NbW4S8Se2 (#8), neutral missing W atom (v_W) (next to 4 S and 2 Se), 30-site supercell by optB88-vdW -> average DOS within approximately ±0.4 eV of the Fermi level 0.361 states/eV per atom
Hf2Ge (#140), La atom occupying a Hf lattice site (La_Hf), 1 out of 16 by r²SCAN+SOC (remark: doubtful: it includes the strain energy of another functional's geometry) -> ΔE_sub 1.83 eV
ZrS (#129), Ti atom occupying a Zr lattice site (Ti_Zr), 1 out of 16 by r²SCAN -> unit-cell edge length a 3.589 Å, c 5.545 Å, average of the 6 shortest interatomic distances from the doping site 2.619 Å, relative change in mean atomic volume -0.756 %
La2Ir3PdAl4 (P-4m2), Au substituting for Pd, 1 in 4 by HSE06 -> average DOS within approximately ±0.4 eV of the Fermi level 0.510 states/eV per atom
FeCo3Al2 (#123), neutral Al-on-Fe antisite defect (Al_Fe), 24-site supercell by r²SCAN -> average outward displacement of the defect's nearest neighbors 0.024 Å, largest displacement magnitude among host-lattice atoms 0.024 Å
Sc3Pd4Ag (#166) by GAM -> average DOS within approximately ±0.4 eV of the Fermi level 0.670 states/eV per atom
K3CuC4N4 (R3c), neutral N-on-C antisite (3-fold site), 24-atom cell, from the pure elements by PBEsol -> E_f 0.86 eV
Ba8Ca (I4/mmm), (110) surface, 9.0 Å film by PBEsol -> surface energy per unit area 0.37 J m-2
Co2HfSi2 (I4/mmm), In substituting for Hf, 20% In by PBEsol -> average DOS within approximately ±0.4 eV of the Fermi level 0.565 states/eV per atom
Mg5Au4Ge (#123), (101) face, 9.5-Å-thick slab by PBEsol -> surface energy per unit area 1.14 J m-2
CsTlF2 (C2/m), (001) surface, 10.8 Å film by HSE06 -> average nearest-neighbour interatomic distance 2.562 Å, vertical distance between the film's topmost and bottommost nuclei 9.428 Å, shortest nearest-neighbor distance 2.369 Å
MnPtCuAl (#216), (110) face, 4.2-Å-thick slab by HSE06 -> highest spin moment of any atom 4.436 μ_B
Nb4CoP (#124), B atom occupying a P lattice site (B_P), 1 out of 4 by r²SCAN -> ΔE_sub 1.07 eV
MnFe3Ni2 (#12), (001) face, 5.2-Å-thick slab by r²SCAN (remark: doubtful: it includes the strain energy of another functional's geometry) -> surface energy per unit area 1.85 J m-2
LaAg2CdIn (#123) by revTPSS (remark: doubtful: it includes the strain energy of another functional's geometry) -> formation energy -0.19 eV/atom
Ag8Sn (#139) by PET-OMat-S (machine-learned potential) -> B0 82 GPa
InGaSSe (#160) by r²SCAN+D3(BJ) -> unit-cell edge length a 3.799 Å, c 48.64 Å
Sr6Pt2Au (#162), (10-11) face, 9.5-Å-thick slab by r²SCAN -> average nearest-neighbour interatomic distance 2.975 Å, vertical distance between the film's topmost and bottommost nuclei 8.404 Å, shortest nearest-neighbor distance 2.920 Å
ZnAl3 (#123), (110) face, 10.0-Å-thick slab by r²SCAN+D3(BJ)-ATM -> surface energy per unit area 1.18 J m-2
BiAlTe3 (#11), (010) face, 12.4-Å-thick slab by r²SCAN -> calculated Eg 1.27 eV
K2OsBr6 (#12), (110) face, 11.7-Å-thick slab by PBEsol -> electron work function 5.20 eV
CaRuNiGa2 (I-4m2) by PBEsol -> volume 17.3 Å³ per atom
TaV4Ga3 (#71), (100) face, 8.5-Å-thick slab by PBEsol -> electron work function 4.06 eV
Zn2MnPN4 (#42), In atom occupying a Zn lattice site (In_Zn), 1 out of 8 by r²SCAN (remark: doubtful) -> total spin magnetic moment of the cell 0.001 μ_B, highest spin moment of any atom 3.679 μ_B